Formula  Symmetry  Case  Method  Remark  Magnetic moment [μB/atom]
manganese zirconium tungsten oxide Mn2ZrWO8  Cmmm, #65  (010) slab, 7.0 Å film  r2SCAN+rVV10  not the ground state  0.67
magnesium cerium neodymium silicide Mg4CeNdSi4  I4/mmm, #139  -  GGA-PBEsol  -  0.40
Cs2NaFeCl6 double perovskite  Fm-3m  (110) surface, 14.5 Å film  mBEEF  -  0.50
VCoAs  -  (110) film, about 8 Å thick (on the ordered crystal's own axes)  r2SCAN meta-GGA  doubtful  0.33
Fe-Pd-Au compound Fe2Pd3Au  P4/mmm, #123  -  DFT-LDA  -  1.15
Pd-Ni compound PdNi7  R-3m, #166  -  GGA-PBEsol  -  0.60
Co-Zn compound Co4Zn  I4/m, #87  (100) slab, 8.3 Å film  GGA-PBEsol  -  1.25
magnesium vanadium chloride MgV2Cl6  C2/m, #12  -  r2SCAN+D3(BJ)  not the ground state  0.67
Mg-Ti-Co compound MgTi2Co3  P4/mmm, #123  -  rVV10  -  0.18
Mo4AlS8  I-4m2  (001) surface, 9.7 Å film  DFT-LDA  -  0.00
CoCuAgAl2  Cmcm  -  WC  -  0.32
Fe-Ir-Rh compound FeIr2Rh  I-4m2, #119  (100) slab, 3.8 Å film  BEEF-vdW  -  0.94